* Zn2SiSe4 [I-4, tetragonal], gap: G0W0, wavelength: 532, pitch: 239, height: 266: r²SCAN+rVV10 with the gap of G0W0@r²SCAN, with independent particles thin-film refractive index (n) at λ = 532 nm 2.64, k (film, λ = 532 nm) 0.00
* thallium tantalum niobium oxide Tl2Ta3NbO11 [C2/c, monoclinic]: r²SCAN with the gap of HSE06, with independent particles thin-film refractive index (n) at λ = 532 nm 2.56